- aqueous cleavage of the Hf-O bond of Hf(OH)3-OZr(OH)3 (a cluster model of doped or mixed HfO2) by water, microsolvated by 3 additional waters, hydrolysis in pure water: PBE0-D3(BJ)/SMD//B3LYP-D4 (remark: this method missed its lab check; includes the metal's uptake of water; the metal may hold too few waters; forms with a further bridge, which can be much lower, were left out) ΔG of the reactant complex vs. separated reactants (25 °C) -71.1 kJ/mol, Gibbs free energy of activation for Hf–O bond cleavage at 25 °C relative to the separated reactants -23.5 kJ/mol, Gibbs free energy of the product complex relative to the separated reactants at 25 °C -43.3 kJ/mol